Simulation summary

bare Ru(0001), Ru atom (in C10H9Ru; bonded to 10 C) of the adsorbed product of the step RuCp2 → C10H9Ru* + H* (RuCp2 dissociates at a C-H bond of a ring), coverage 0.99 per nm²
functional: r2SCAN ΔSCF on r2SCAN+rVV10 geometries
remark: its lab check passed, but had no case like this; the product may have lower forms; less sure for a transition metal in a compound
core-level Ru 3d5/2 binding energy (from the Fermi level, calibrated to one measured line): 280.23 eV
core-level Ru 3d5/2 binding-energy shift (relative to the substrate's own line): 0.23 eV
initial-state part of the Ru 3d5/2 shift (relative to the substrate's own line): -0.88 eV
final-state (screening) part of the Ru 3d5/2 shift (relative to the substrate's own line): 1.11 eV